r2SCAN run on an extra Ag atom in amorphous LaAlO3, charge 0, mean over cells' lowest sites (remark: a learned potential made the glass) finished: net atomic charge of Ag from Bader analysis = 0.04 e, total spin magnetic moment = 1 μB